First-principles data

| formula | system | theory | remark | smallest Cu-Ta spacing around the Cu solute [angstrom] | smallest Cu-Ru spacing around the Cu solute [angstrom] | Bader charge on the Cu solute atom [e] | atomic volume of the Cu solute (Voronoi) [Å^3] |
|---|---|---|---|---|---|---|---|
| Cu solute at the Ru(0001)∥bcc-Ta(110) CSL interface | most stable site, one solute atom per 0.76 nm², matched at 6:5 surface cells, rotated by 19.5°, Ta strained by 0.2% and -1.8% | r²SCAN | an idealized interface, with no sites tried inside the Ta | 2.51 | 2.54 | -0.12 | 14.3 |